DFT results

According to PBE, CdPb2F6 [No. 139] (fixed Pb2ZnF6 cell) has a mean nearest-neighbour (NN) spacing of 2.276 Å and an average Cd-site bond length (6 nearest neighbors) of 2.100 Å. At the PBEsol level, MnBaO2S [No. 123] (fixed BaTiO2S cell) shows a mean nearest-neighbour (NN) spacing of 2.281 Å and an average Mn-site bond length (4 nearest neighbors) of 2.044 Å. According to PBEsol, NiCrAs [No. 189] ([11-20], [1-100] shear strain component = +6.75%) has a mean nearest-neighbour (NN) spacing of 2.356 Å, a shortest Ni nearest-neighbour distance of 2.273 Å and a largest Ni–ligand distance in the first coordination shell of 2.882 Å. At the PBEsol level, ordered Hg0.5Zn0.5Se [No. 160] ((0001) plane strained biaxially by +2%, remaining dimensions unchanged) shows a mean nearest-neighbour (NN) spacing of 2.524 Å, a shortest Zn nearest-neighbour distance of 2.450 Å and a largest Zn–ligand distance in the first coordination shell of 2.543 Å. According to PBE, H-LaBO3 (+2% strain along [001], no Poisson relaxation) has a mean nearest-neighbour (NN) spacing of 1.592 Å, a shortest O nearest-neighbour distance of 1.383 Å and a largest O–ligand distance in the first coordination shell of 1.386 Å. According to PBE, Zn2CdS2Te [No. 44] (fixed MgZn2S2Te cell) has a mean nearest-neighbour (NN) spacing of 2.446 Å and an average Cd-site bond length (4 nearest neighbors) of 2.660 Å. According to rev-vdW-DF2, CdGe2I6 [P-3m1] (+1.5% shear strain between [11-20] and [1-100]) has a mean nearest-neighbour (NN) spacing of 3.010 Å, a shortest Cd nearest-neighbour distance of 2.998 Å and a largest Cd–ligand distance in the first coordination shell of 3.018 Å. According to PBE, Ag4AsI [No. 139] (fixed Na4AsI cell) has a mean nearest-neighbour (NN) spacing of 3.176 Å and an average Ag-site bond length (8 nearest neighbors) of 3.314 Å. At the PBE level, γ-TaNO ([001], [010] shear strain component = +1.5%) shows a mean nearest-neighbour (NN) spacing of 1.957 Å, a shortest N nearest-neighbour distance of 1.921 Å and a largest N–ligand distance in the first coordination shell of 2.225 Å. At the PBE level, SrTiO3 [R3m] (+2.25% biaxial strain in the (11-20) plane, other dimensions held) (remark: doubtful: the cells may differ in a second way, such as a distortion that only some of them made, so their differences needn't come from the stated change) shows a mean nearest-neighbour (NN) spacing of 2.037 Å, a shortest O nearest-neighbour distance of 1.867 Å and a largest O–ligand distance in the first coordination shell of 2.183 Å. At the r2SCAN level, a freestanding sheet of NbBiSn2O6 (under an in-plane biaxial strain of +1.6%) shows a mean nearest-neighbour (NN) spacing of 2.078 Å, a distance between the outermost atomic planes of 4.299 Å, a shortest Sn nearest-neighbour distance of 2.170 Å and a largest Sn–ligand distance in the first coordination shell of 2.170 Å. According to PBE+D3(BJ), RhP4 [Immm] (on the lattice of CoP4) has a mean nearest-neighbour (NN) spacing of 2.317 Å and an average Rh-site bond length (8 nearest neighbors) of 2.453 Å. According to PBEsol, a sheet of CuO has a mean nearest-neighbour (NN) spacing of 1.942 Å, a distance between the outermost atomic planes of 2.729 Å, a length of lattice vector a of 2.747 Å and an average Cu-site bond length (3 nearest neighbors) of 1.942 Å. According to r2SCAN, defect chalcopyrite Ga2CdSe4 ((001) plane strained biaxially by -3%, remaining dimensions unchanged) has a mean nearest-neighbour (NN) spacing of 2.431 Å, a shortest Cd nearest-neighbour distance of 2.617 Å and a largest Cd–ligand distance in the first coordination shell of 2.617 Å. At the PBEsol level, a freestanding sheet of PtSTe shows a mean nearest-neighbour (NN) spacing of 2.525 Å. According to PBEsol, a freestanding sheet of SnSSe has a mean nearest-neighbour (NN) spacing of 2.664 Å, a distance between the outermost atomic planes of 3.314 Å, a length of lattice vector a of 3.648 Å and an average Sn-site bond length (6 nearest neighbors) of 2.681 Å.